Crystal & System & Functional & Remark & Reaction threshold energy from thermochemistry at 0 K [eV] \\
\hline
gas-phase dissociative ionization e⁻ + Fe(dmbd)(CO)2 → Fe(CO)2⁺ + dmbd + 2 e⁻ & dmbd: 2,3-dimethylbutadiene & B2GP-PLYP-D3(BJ)//ωB97X-D3(BJ) & not checked against measurements; a ground state's spin is unsure; spin-contaminated & 8.37 \\
gas-phase EI fragmentation TeOBr + e⁻ → [TeBr]⁺ + O + 2e⁻ & - & CCSD(T)//ωB97X-D3(BJ) & not checked against measurements & 12.23 \\
gas-phase dissociative ionization e⁻ + SiH(NMe2)2 → Si(NMe2)2⁺ + H + 2 e⁻ & - & r2SCAN-D4//ωB97X-D3(BJ) & not checked against measurements & 9.28 \\
gas-phase EI fragmentation MoSF$_4$ + e⁻ → [MoSF$_3$]⁺ + F + 2e⁻ & - & ωB97M-V//ωB97X-D3(BJ) & not checked against measurements & 12.95 \\
gas-phase EI fragmentation TaO(OH) + e⁻ → [Ta(OH)]⁺ + O + 2e⁻ & - & PBE0-D3(BJ)//ωB97X-D3(BJ) & not checked against measurements; a ground state's spin is unsure & 14.76 \\
electron ionization of gaseous CoH(CO) with neutral loss of CoH to leave CO⁺ and 2 free electrons & - & r2SCAN-D4//ωB97X-D3(BJ) & not checked against measurements; the double hybrid and the other functionals disagree & 15.78 \\
gas-phase dissociative electron attachment e⁻ + CuCl(C2Me2) → Cu(C2Me2) + Cl⁻ & C2Me2: 2-butyne & ωB97M-V//ωB97X-D3(BJ) & not checked against measurements & 1.49 \\
the gas-phase ion-pair formation e⁻ + AlMe2(NH2) → AlMe2⁺ + NH2⁻ + e⁻ & - & B2GP-PLYP-D3(BJ)//ωB97X-D3(BJ) & not checked against measurements & 10.11 \\
gas-phase dissociative electron attachment e⁻ + Co(CO)(NO)(NCMe) → Co(CO)(NO)⁻ + MeCN & NCMe: acetonitrile & PBE0-D3(BJ)//ωB97X-D3(BJ) & not checked against measurements & -0.39 \\
the gas-phase dissociative ionization e⁻ + AlCl3(PH3) → AlCl3⁺ + PH3 + 2 e⁻ & - & r2SCAN-D4//ωB97X-D3(BJ) & not checked against measurements & 11.94 \\
the gas-phase ion-pair formation e⁻ + SiH2(OH2) → SiH2⁻ + H2O⁺ + e⁻ & - & CCSD(T)//ωB97X-D3(BJ) & not checked against measurements & 12.00 \\
dissociative electron attachment to gas-phase ScCl$_2$Br yielding Cl⁻ and ScClBr & - & PBE0-D3(BJ)//ωB97X-D3(BJ) & not checked against measurements & 1.64 \\
gas-phase dissociative ionization e⁻ + Sn(O)Me2 → SnMe2 + O⁺ + 2 e⁻ & - & B2GP-PLYP-D3(BJ)//ωB97X-D3(BJ) & not checked against measurements & 17.32 \\
the gas-phase dissociative electron attachment e⁻ + SiF2(OiPr) → SiF(OiPr)⁻ + F & - & PBE0-D3(BJ)//ωB97X-D3(BJ) & not checked against measurements & 4.37 \\
dissociative ionization of gaseous B(SiH$_3$)Cl$_2$ into B(SiH$_3$)Cl + Cl⁺ + 2 e⁻ by electron impact & - & B2GP-PLYP-D3(BJ)//ωB97X-D3(BJ) & not checked against measurements & 17.89 \\
dissociative ionization of gaseous WHF$_3$ into WF$_3$ + H⁺ + 2 e⁻ by electron impact & - & PBE0-D3(BJ)//ωB97X-D3(BJ) & not checked against measurements; a ground state's spin is unsure & 16.39 \\
gas-phase dissociative ionization e⁻ + Ni(MeCp) → Ni + MeCp⁺ + 2 e⁻ & - & PBE0-D3(BJ)//ωB97X-D3(BJ) & not checked against measurements; a ground state's spin is unsure & 10.45 \\
the gas-phase dissociative electron attachment e⁻ + SnHF → SnH + F⁻ & - & B2GP-PLYP-D3(BJ)//ωB97X-D3(BJ) & not checked against measurements & 1.55 \\
electron ionization of gaseous TaCl$_5$(CO) with neutral loss of TaCl$_5$ to leave CO⁺ and 2 free electrons & - & PBE0-D3(BJ)//ωB97X-D3(BJ) & not checked against measurements & 14.43 \\
gas-phase dissociative electron attachment e⁻ + Ga(O)Me → GaO⁻ + CH3 & - & PBE0-D3(BJ)//ωB97X-D3(BJ) & not checked against measurements & 0.44 \\
gas-phase dissociative ionization e⁻ + IrCp(C2Me2)(CO) → IrCp(C2Me2) + CO⁺ + 2 e⁻ & C2Me2: 2-butyne & r2SCAN-D4//ωB97X-D3(BJ) & not checked against measurements & 15.23 \\
the gas-phase dissociative electron attachment e⁻ + SnF2Cl → SnFCl + F⁻ & - & B2GP-PLYP-D3(BJ)//ωB97X-D3(BJ) & not checked against measurements & -0.71 \\
the gas-phase dissociative ionization e⁻ + BMe2(SiCl3) → BMe(SiCl3) + CH3⁺ + 2 e⁻ & - & ωB97M-V//ωB97X-D3(BJ) & not checked against measurements & 14.16 \\
gas-phase dissociative electron attachment e⁻ + MeCN → CH2CN⁻ + H & parent molecule: acetonitrile & ωB97M-V//ωB97X-D3(BJ) & not checked against measurements & 2.52 \\
gas-phase dissociative ionization e⁻ + PhPO3H2 → C6H6O3P (SMILES [O]P(=O)(O)c1ccccc1) + H⁺ + 2 e⁻ & parent molecule: phenylphosphonic acid & r2SCAN-D4//ωB97X-D3(BJ) & not checked against measurements & 18.02 \\
gas-phase EI fragmentation Co(O)H + e⁻ → [CoH]⁺ + O + 2e⁻ & - & PBE0-D3(BJ)//ωB97X-D3(BJ) & not checked against measurements & 11.82 \\
dissociative attachment of an electron to an isolated Zr(SiCl$_3$)Cl$_3$ molecule to give atomic chlorine and the rearranged anion Zr(SiCl$_3$)Cl$_2$⁻ & - & r2SCAN-D4//ωB97X-D3(BJ) & not checked against measurements & 1.04 \\
dissociative ionization of gaseous CH$_2$ClCH$_2$Cl into CH$_2$ClCH$_2$ + Cl⁺ + 2 e⁻ by electron impact & parent molecule: 1,2-dichloroethane & CCSD(T)//ωB97X-D3(BJ) & - & 16.43 \\
the gas-phase dissociative ionization e⁻ + Ta(iPr)F4 → Ta(iPr)F3⁺ (rearranged) + F + 2 e⁻ & - & ωB97M-V//ωB97X-D3(BJ) & not checked against measurements & 12.72 \\
the gas-phase dissociative electron attachment e⁻ + HNsBu2 → NsBu2 + H⁻ & parent molecule: di-sec-butylamine & r2SCAN-D4//ωB97X-D3(BJ) & not checked against measurements & 2.98 \\
gas-phase dissociative electron attachment e⁻ + SiMe2(SiMe3) → SiMe2⁻ + SiMe3 & - & B2GP-PLYP-D3(BJ)//ωB97X-D3(BJ) & not checked against measurements & 2.00 \\
the gas-phase dissociative electron attachment e⁻ + Hf(CH2tBu)Cl3 → HfCl3⁻ + CH2tBu & - & ωB97M-V//ωB97X-D3(BJ) & not checked against measurements & 1.98 \\